At the r²SCAN+rVV10 level, ordered Bi₂S₁.₅Te₁.₅ (C2/m) shows an avg. 1NN shell distance (Bi site) of 2.931 Å.